r²SCAN+rVV10 predicts that MoF6 adsorbed on bare Mo(110) (coverage 0.89 per nm², intact) (remark: at best metastable, as a reacted form is lower in r2SCAN+rVV10) has a shortest interfacial F-Mo bond, adsorbate F to substrate Mo of 2.03 Å and a maximum adsorption-induced Mo–F bond length change of 0.310 Å.